Simulation summary

DFT-PBE predicts that CaNiZnP2(100) surface (#119) (3.9 Å film) has an average DOS within approximately ±0.2 eV of the Fermi level of 0.696 states/eV per atom.
DFT-PBEsol gives Mo2CoNi (#47) an average DOS within approximately ±0.2 eV of the Fermi level of 0.842 states/eV per atom and a Fermi-surface average of v_F of 3.495 10⁵ m/s.
DFT-PBE gives FeB-type TiSi(100) surface (9.8 Å film) an average DOS within approximately ±0.2 eV of the Fermi level of 0.590 states/eV per atom.
AM05 predicts that C54 TiSi2(001) surface (#70) (6.4 Å film) has an average DOS within approximately ±0.2 eV of the Fermi level of 0.865 states/eV per atom.